- orthorhombic ordered Sn0.375Si0.625 in Cmm2, orthorhombic, V_Si^× (site 3 of 3), 32-site supercell, μ_Si at the Si-rich limit: PET-OMat-S (machine-learned potential) ΔEf 1.46 eV
- monoclinic In3Sc2YN6 in C2/m, monoclinic: PBEsol (remark: doubtful: the gap is so narrow that the bands may be inverted) hole effective mass mh* harmonically averaged over directions 0.533 m₀
- titanium(II) hydride (TiH2), film with its surfaces parallel to the (101) planes, thickness ≈ 8 Å, Cl substituted for the outermost H: WC electron work function 3.85 eV
- BaSrSi2N4 in Cmc21: PBEsol effective mass of electrons 0.43 m₀